Simulation summary

C15 NbCr2 (space group Fd-3m), uniaxial strain ∥ [110]: +2.4% by DFT-HSE06 (remark: doubtful: this method may have relaxed the cell to another structure than the given one) → electronic density of states near the Fermi level (within about 0.2 eV) 0.425 states/eV per atom, total energy per atom referenced to zero strain -10.17 meV/atom, axial stress under uniaxial loading (tensile positive) -6.824 GPa